Relaxed structures from a DFT study of interstitial F at the C core of the Lomer edge dislocation in SiC (F-43m)

They can include metastable forms and reference structures, such as a clean host or a free molecule. Learned potentials proposed many of the starting structures, and made any amorphous part.

The defect in the dipole's cell (C280FSi280, net moment 1 μB), relaxed in r2SCAN:
561
Lattice="15.3561 -15.482 -1.5404 15.3562 15.482 1.5401 0 0 12.3218" pbc="T T T"
Si 15.328 -13.796 0.001
C 16.985 -12.7 0
C 13.941 -12.62 0.004
Si 18.846 -9.419 0.009
Si 12.74 -9.301 0.005
Si 15.775 -9.35 0.016
Si 9.748 -9.228 -0.009
C 17.335 -8.273 0.01
C 20.442 -8.347 0.006
C 8.203 -8.213 -0.007
C 11.27 -8.2 0
C 14.281 -8.246 0.004
Si 6.645 -5.164 -0.002
Si 9.72 -5.157 -0.001
Si 12.73 -5.063 -0.001
Si 15.731 -4.978 0
Si 18.821 -4.943 0.001
Si 21.946 -4.912 0.012
Si 25.088 -4.933 0.015
C 8.179 -4.174 -0.001
C 5.169 -4.058 -0.002
C 11.19 -4.054 -0.001
C 14.16 -3.9 -0.001
C 17.214 -3.854 0
C 20.336 -3.796 0.002
C 26.706 -3.849 0.023
C 23.506 -3.749 0.022
Si 7.03 -1.038 0
Si 9.331 -1.037 -0.001
Si 4.169 -0.671 -0.001
Si 12.197 -0.676 0
Si 1.113 -0.563 -0.006
Si 15.253 -0.583 -0.001
Si 18.359 -0.52 -0.001
Si 28.726 -0.534 -0.01
Si 21.552 -0.38 0
Si 25.506 -0.412 -0.008
C 15.073 -14.892 1.54
Si 17.136 -11.609 1.54
Si 14.093 -11.539 1.54
C 15.681 -10.46 1.54
C 18.77 -10.547 1.54
C 12.685 -10.363 1.54
Si 8.196 -7.197 1.539
Si 11.268 -7.179 1.539
Si 14.287 -7.176 1.54
Si 17.339 -7.163 1.541
Si 20.439 -7.201 1.543
Si 23.538 -7.229 1.545
C 6.646 -6.186 1.539
C 9.73 -6.173 1.539
C 12.773 -6.108 1.54
C 15.79 -6.068 1.54
C 18.877 -6.061 1.541
C 21.985 -6.054 1.547
Si 8.182 -3.173 1.54
Si 5.245 -3.016 1.54
Si 11.121 -3.012 1.539
Si 14.04 -2.816 1.54
Si 17.098 -2.754 1.54
Si 20.257 -2.67 1.54
Si 26.825 -2.691 1.542
Si 23.528 -2.562 1.543
C 6.766 -2.047 1.54
C 9.598 -2.047 1.539
C 3.924 -1.755 1.539
C 12.444 -1.757 1.54
C 15.467 -1.669 1.54
C 18.566 -1.613 1.54
C 28.528 -1.622 1.535
C 21.779 -1.492 1.54
C 25.319 -1.503 1.541
Si 6.236 1.436 1.54
Si 10.144 1.431 1.54
Si 3.054 1.61 1.54
Si 13.333 1.594 1.54
Si 16.425 1.657 1.54
Si 19.449 1.751 1.54
Si 27.682 1.761 1.528
Si 22.27 2.071 1.539
Si 24.855 2.067 1.54
C 8.187 2.403 1.54
C 11.601 2.648 1.539
C 4.784 2.661 1.54
C 14.771 2.751 1.54
C 17.827 2.823 1.54
C 20.717 3.036 1.539
C 26.408 3.034 1.533
C 23.566 3.303 1.537
Si 6.626 5.94 1.543
Si 9.754 5.928 1.541
Si 12.907 6.025 1.54
Si 15.99 6.075 1.54
Si 19.002 6.154 1.539
Si 22.017 6.258 1.535
C 8.188 7.094 1.543
C 11.3 7.11 1.542
C 14.421 7.166 1.54
C 17.461 7.21 1.539
C 20.472 7.263 1.537
Si 18.985 10.415 1.535
Si 12.893 10.502 1.545
Si 15.989 10.488 1.537
C 14.494 11.612 1.539
C 17.547 11.587 1.53
Si 15.327 -13.796 3.079
C 16.984 -12.701 3.079
C 13.941 -12.62 3.076
Si 15.775 -9.35 3.064
Si 18.845 -9.42 3.072
Si 12.74 -9.301 3.075
Si 9.748 -9.228 3.088
C 20.441 -8.35 3.076
C 17.335 -8.273 3.071
C 8.203 -8.212 3.086
C 11.27 -8.2 3.079
C 14.281 -8.246 3.076
Si 6.65 -5.166 3.08
Si 9.723 -5.158 3.08
Si 12.733 -5.063 3.08
Si 15.734 -4.977 3.08
Si 18.827 -4.941 3.08
Si 21.964 -4.897 3.08
Si 25.115 -4.908 3.08
C 8.183 -4.175 3.08
C 5.176 -4.061 3.08
C 11.192 -4.054 3.08
C 14.163 -3.9 3.08
C 17.219 -3.854 3.08
C 20.346 -3.792 3.08
C 26.747 -3.812 3.08
C 23.544 -3.714 3.08
Si 7.034 -1.038 3.08
Si 9.334 -1.038 3.08
Si 4.174 -0.673 3.08
Si 12.2 -0.676 3.08
Si 1.125 -0.575 3.08
Si 15.255 -0.583 3.08
Si 18.362 -0.52 3.08
Si 28.742 -0.522 3.08
Si 21.56 -0.377 3.08
Si 25.546 -0.382 3.08
C 5.894 0.378 3.08
C 10.479 0.374 3.08
C 2.798 0.524 3.08
C 13.581 0.513 3.08
C 16.672 0.573 3.08
C 19.772 0.666 3.08
C 27.347 0.672 3.08
C 22.74 1.055 3.08
C 24.378 1.053 3.08
Si 8.189 3.57 3.08
Si 4.912 3.766 3.08
Si 11.473 3.752 3.08
Si 14.616 3.842 3.08
Si 17.667 3.909 3.08
Si 20.621 4.089 3.08
Si 26.498 4.092 3.08
Si 23.56 4.271 3.08
C 6.598 4.777 3.08
C 9.781 4.769 3.08
C 12.978 4.91 3.08
C 16.076 4.984 3.08
C 19.066 5.099 3.08
C 22.029 5.256 3.08
C 25.09 5.255 3.08
Si 11.294 8.256 3.083
Si 14.409 8.276 3.081
Si 17.447 8.28 3.079
Si 20.463 8.288 3.078
C 9.734 9.413 3.089
C 12.862 9.387 3.084
C 15.943 9.394 3.079
C 18.954 9.362 3.077
Si 14.633 12.717 3.08
Si 17.682 12.667 3.077
C 16.258 13.822 3.075
C 15.083 -14.86 4.644
Si 17.174 -11.571 4.594
Si 14.144 -11.465 4.568
C 18.794 -10.528 4.609
C 12.692 -10.354 4.613
C 15.72 -10.421 4.591
Si 8.195 -7.191 4.623
Si 11.274 -7.18 4.621
Si 14.292 -7.18 4.617
Si 17.338 -7.17 4.614
Si 20.438 -7.204 4.614
C 6.645 -6.182 4.622
C 9.734 -6.173 4.621
C 12.777 -6.11 4.62
C 15.792 -6.07 4.618
C 18.876 -6.065 4.617
C 21.984 -6.055 4.612
Si 8.182 -3.172 4.62
Si 5.245 -3.015 4.62
Si 11.121 -3.012 4.62
Si 14.041 -2.816 4.62
Si 17.098 -2.754 4.62
Si 20.257 -2.671 4.621
Si 26.825 -2.691 4.618
Si 23.528 -2.562 4.617
C 6.766 -2.047 4.62
C 9.598 -2.047 4.621
C 3.923 -1.755 4.621
C 12.444 -1.757 4.62
C 15.467 -1.669 4.62
C 18.566 -1.614 4.62
C 28.528 -1.622 4.624
C 21.778 -1.492 4.62
C 25.319 -1.503 4.619
Si 6.235 1.436 4.62
Si 10.144 1.431 4.62
Si 3.054 1.61 4.62
Si 13.334 1.594 4.62
Si 16.426 1.657 4.62
Si 19.449 1.751 4.62
Si 27.682 1.761 4.632
Si 22.27 2.071 4.621
Si 24.855 2.067 4.62
C 8.187 2.403 4.62
C 11.601 2.648 4.62
C 4.784 2.66 4.621
C 14.772 2.751 4.62
C 17.827 2.823 4.62
C 20.717 3.037 4.621
C 26.408 3.034 4.626
C 23.566 3.304 4.623
Si 6.626 5.938 4.619
Si 9.755 5.927 4.62
Si 12.909 6.024 4.62
Si 15.992 6.075 4.62
Si 19.003 6.155 4.62
Si 22.017 6.26 4.624
C 8.188 7.09 4.62
C 11.302 7.108 4.62
C 14.424 7.165 4.62
C 17.462 7.212 4.62
C 20.472 7.265 4.623
Si 18.994 10.409 4.62
Si 12.91 10.514 4.62
Si 15.999 10.487 4.62
C 14.515 11.614 4.62
C 17.562 11.579 4.62
Si 15.45 -13.649 6.105
C 17.064 -12.634 6.136
C 14.075 -12.469 6.092
Si 15.785 -9.351 6.148
Si 21.946 -4.913 6.148
Si 25.088 -4.933 6.145
C 26.706 -3.849 6.136
C 23.506 -3.75 6.138
Si 18.853 -9.418 6.154
Si 12.754 -9.303 6.157
Si 9.753 -9.222 6.166
C 17.341 -8.275 6.155
C 20.446 -8.347 6.156
C 8.206 -8.209 6.163
C 11.279 -8.202 6.161
C 14.291 -8.248 6.158
Si 6.644 -5.162 6.162
Si 9.722 -5.157 6.161
Si 12.733 -5.064 6.161
Si 15.732 -4.98 6.16
Si 18.82 -4.946 6.159
C 8.181 -4.174 6.161
C 5.169 -4.056 6.163
C 11.192 -4.054 6.161
C 14.162 -3.901 6.16
C 17.215 -3.856 6.16
C 20.335 -3.799 6.158
Si 7.031 -1.038 6.16
Si 9.332 -1.037 6.161
Si 4.169 -0.671 6.161
Si 12.198 -0.676 6.16
Si 1.113 -0.563 6.166
Si 15.253 -0.583 6.16
Si 18.359 -0.52 6.16
Si 28.726 -0.534 6.17
Si 21.552 -0.38 6.16
Si 25.506 -0.412 6.168
C 5.892 0.379 6.161
C 10.477 0.374 6.16
C 2.798 0.53 6.165
C 13.58 0.513 6.16
C 16.671 0.573 6.16
C 19.771 0.666 6.16
C 27.383 0.687 6.208
C 22.741 1.05 6.164
C 24.377 1.041 6.156
Si 8.193 3.57 6.16
Si 4.923 3.771 6.157
Si 11.475 3.752 6.16
Si 14.617 3.842 6.16
Si 17.67 3.909 6.16
Si 20.625 4.089 6.16
Si 26.529 4.058 6.183
Si 23.576 4.259 6.17
C 6.605 4.779 6.159
C 9.783 4.769 6.16
C 12.979 4.91 6.16
C 16.078 4.984 6.16
C 19.069 5.099 6.16
C 22.041 5.247 6.167
C 25.113 5.233 6.178
Si 8.182 8.253 6.154
Si 11.295 8.256 6.157
Si 14.409 8.276 6.159
Si 17.447 8.28 6.162
Si 20.463 8.29 6.163
C 9.734 9.413 6.151
C 12.862 9.387 6.157
C 15.943 9.394 6.162
C 18.953 9.364 6.164
Si 14.633 12.717 6.161
Si 17.682 12.667 6.163
C 16.258 13.822 6.166
C 15.082 -14.562 7.701
Si 17.189 -11.567 7.701
Si 14.169 -11.464 7.701
C 18.803 -10.525 7.701
C 12.71 -10.356 7.701
C 15.735 -10.421 7.701
Si 8.195 -7.189 7.701
Si 11.275 -7.18 7.701
Si 14.293 -7.182 7.701
Si 17.337 -7.173 7.7
Si 20.436 -7.204 7.699
Si 23.533 -7.23 7.698
C 6.643 -6.181 7.701
C 9.734 -6.173 7.701
C 12.779 -6.111 7.701
C 15.792 -6.072 7.701
C 18.873 -6.067 7.7
C 21.979 -6.055 7.696
Si 8.174 -3.17 7.701
Si 5.228 -3.01 7.703
Si 11.116 -3.011 7.701
Si 14.036 -2.817 7.701
Si 17.091 -2.756 7.701
Si 26.722 -2.774 7.67
Si 20.236 -2.676 7.699
Si 23.452 -2.624 7.67
C 6.753 -2.046 7.701
C 9.591 -2.046 7.702
C 12.439 -1.756 7.701
C 3.896 -1.75 7.704
C 15.462 -1.669 7.701
C 28.385 -1.71 7.671
C 18.555 -1.615 7.701
C 25.159 -1.615 7.654
C 21.753 -1.503 7.696
Si 6.241 1.437 7.701
Si 10.144 1.432 7.701
Si 3.078 1.627 7.696
Si 13.333 1.594 7.7
Si 16.426 1.658 7.7
Si 19.453 1.752 7.699
Si 27.985 1.832 7.681
Si 24.894 2.012 7.709
Si 22.278 2.077 7.697
C 8.191 2.402 7.701
C 11.601 2.648 7.7
C 4.8 2.667 7.701
C 14.772 2.751 7.7
C 17.83 2.822 7.7
C 20.726 3.039 7.698
C 23.612 3.276 7.709
Si 6.63 5.94 7.698
Si 9.756 5.929 7.699
Si 12.909 6.025 7.7
Si 15.992 6.075 7.701
Si 19.005 6.153 7.701
Si 22.021 6.26 7.704
C 8.19 7.094 7.697
C 11.301 7.11 7.699
C 14.422 7.166 7.7
C 17.463 7.21 7.701
C 20.475 7.263 7.703
Si 18.985 10.416 7.706
Si 12.893 10.502 7.695
Si 15.989 10.488 7.703
C 14.494 11.612 7.701
C 17.546 11.588 7.71
C 26.501 2.935 7.759
Si 18.853 -9.417 9.246
Si 12.753 -9.303 9.244
Si 9.753 -9.223 9.235
C 17.34 -8.275 9.246
C 20.445 -8.346 9.243
C 8.205 -8.209 9.238
C 11.279 -8.202 9.241
C 14.29 -8.248 9.244
Si 6.641 -5.161 9.241
Si 9.72 -5.156 9.241
Si 12.731 -5.064 9.241
Si 15.73 -4.981 9.241
Si 18.816 -4.947 9.242
Si 21.94 -4.915 9.241
Si 25.072 -4.938 9.241
C 8.178 -4.174 9.241
C 5.164 -4.057 9.241
C 11.19 -4.054 9.241
C 14.16 -3.901 9.241
C 17.212 -3.856 9.241
C 20.328 -3.799 9.241
C 26.688 -3.848 9.241
C 23.494 -3.747 9.241
Si 7.017 -1.036 9.241
Si 9.324 -1.034 9.241
Si 28.321 -0.794 9.24
Si 4.129 -0.662 9.241
Si 12.194 -0.675 9.241
Si 25.048 -0.687 9.241
Si 15.249 -0.582 9.241
Si 0.993 -0.499 9.241
Si 18.348 -0.52 9.241
Si 21.519 -0.384 9.241
F 26.656 -0.076 9.241
C 5.874 0.381 9.241
C 10.474 0.375 9.241
C 13.577 0.513 9.241
C 2.749 0.552 9.242
C 16.666 0.573 9.241
C 19.758 0.664 9.241
C 28.83 0.899 9.241
C 24.304 0.977 9.241
C 22.685 1.063 9.241
Si 8.195 3.572 9.241
Si 4.932 3.774 9.241
Si 11.475 3.753 9.241
Si 14.618 3.842 9.241
Si 17.671 3.909 9.241
Si 20.63 4.088 9.241
Si 26.54 4.071 9.241
Si 23.587 4.259 9.241
C 6.61 4.782 9.241
C 9.784 4.771 9.241
C 12.979 4.911 9.241
C 16.079 4.984 9.241
C 19.072 5.097 9.241
C 22.048 5.244 9.241
C 25.119 5.239 9.241
Si 11.287 8.255 9.238
Si 14.404 8.275 9.24
Si 17.444 8.279 9.241
Si 20.462 8.29 9.242
C 9.725 9.412 9.235
C 12.853 9.386 9.239
C 15.937 9.392 9.241
C 18.951 9.362 9.243
Si 14.579 12.701 9.246
Si 15.45 -13.649 9.296
C 17.064 -12.634 9.266
C 14.075 -12.469 9.309
Si 15.784 -9.351 9.253
Si 17.643 12.685 9.253
C 16.189 13.844 9.257
C 26.501 2.935 10.723
C 15.083 -14.86 10.758
Si 17.174 -11.57 10.807
Si 14.144 -11.465 10.833
C 18.794 -10.527 10.793
C 12.692 -10.354 10.789
C 15.721 -10.42 10.81
Si 8.194 -7.191 10.778
Si 11.272 -7.18 10.781
Si 14.29 -7.18 10.784
Si 17.336 -7.171 10.787
Si 20.435 -7.204 10.786
Si 23.532 -7.23 10.785
C 6.642 -6.182 10.779
C 9.732 -6.173 10.78
C 12.776 -6.11 10.781
C 15.79 -6.071 10.783
C 18.872 -6.066 10.784
C 21.978 -6.055 10.787
Si 8.173 -3.17 10.781
Si 5.228 -3.01 10.78
Si 11.115 -3.011 10.78
Si 14.036 -2.816 10.781
Si 17.09 -2.755 10.781
Si 26.722 -2.774 10.811
Si 20.236 -2.675 10.783
Si 23.452 -2.624 10.812
C 6.753 -2.046 10.781
C 9.591 -2.046 10.779
C 3.896 -1.75 10.779
C 12.439 -1.756 10.781
C 15.462 -1.669 10.781
C 28.384 -1.71 10.811
C 18.555 -1.614 10.781
C 25.159 -1.615 10.827
C 21.753 -1.503 10.785
Si 6.241 1.437 10.781
Si 10.144 1.432 10.781
Si 3.078 1.627 10.787
Si 13.333 1.594 10.781
Si 16.426 1.658 10.781
Si 19.453 1.752 10.782
Si 27.985 1.832 10.8
Si 24.894 2.012 10.772
Si 22.278 2.076 10.785
C 8.191 2.403 10.781
C 11.601 2.649 10.781
C 4.8 2.667 10.782
C 14.772 2.751 10.781
C 17.83 2.822 10.781
C 20.726 3.038 10.783
C 23.613 3.276 10.772
Si 6.629 5.941 10.782
Si 9.754 5.929 10.781
Si 12.907 6.025 10.781
Si 15.99 6.074 10.781
Si 19.004 6.153 10.781
Si 22.021 6.259 10.778
C 8.188 7.095 10.782
C 11.299 7.111 10.781
C 14.42 7.166 10.781
C 17.461 7.209 10.781
C 20.474 7.263 10.779
Si 18.981 10.415 10.781
Si 12.881 10.498 10.781
Si 15.982 10.483 10.781
C 14.481 11.602 10.781
C 17.539 11.583 10.781
C 5.892 0.379 12.321
C 10.477 0.374 12.321
C 2.799 0.531 12.318
C 13.579 0.513 12.321
C 16.671 0.573 12.321
C 19.771 0.666 12.321
C 27.383 0.687 12.273
C 24.377 1.041 12.325
C 22.741 1.05 12.318
Si 8.192 3.571 12.322
Si 4.924 3.772 12.326
Si 11.474 3.753 12.321
Si 14.616 3.842 12.321
Si 17.669 3.909 12.321
Si 20.624 4.089 12.321
Si 26.529 4.058 12.299
Si 23.576 4.259 12.311
C 6.605 4.781 12.323
C 9.782 4.77 12.322
C 12.978 4.911 12.321
C 16.077 4.984 12.321
C 19.068 5.099 12.321
C 22.041 5.246 12.314
C 25.113 5.232 12.304
Si 11.287 8.255 12.324
Si 14.404 8.275 12.321
Si 17.444 8.279 12.321
Si 20.461 8.289 12.319
C 9.725 9.412 12.328
C 12.852 9.386 12.323
C 15.937 9.392 12.321
C 18.95 9.362 12.319
Si 14.579 12.701 12.316
Si 17.643 12.685 12.309
C 16.189 13.844 12.305
